We ran r2SCAN+rVV10 on a free-standing (111) film of 2 cation layers cut from polar orthorhombic (Pca21) Hf0.5Zr0.5O2 (polar axis c, Hf and Zr in alternate planes, with 1 × (OH⁻ added on the positive face and H⁺ added on the negative face) per 45 Å² cell) (remark: not checked against measurements) and found that its mean bond length in cation layer 1 (counted from the polarization's positive face) is 2.138 Å and its mean bond length in cation layer 2 (counted from the polarization's positive face) is 2.118 Å.
When a free-standing (010) slab of monoclinic (P21/c) HfO2 with 6 cation layers (with 2 H2O taken up on each face per 26 Å² cell) is calculated with r2SCAN+rVV10 (remark: not checked against measurements), the mean bond length in cation layer 1 (counted from the surface, mean of both faces) is 2.125 Å, the mean bond length in cation layer 2 (counted from the surface, mean of both faces) is 2.128 Å and the mean bond length in cation layer 3 (counted from the surface, mean of both faces) is 2.126 Å.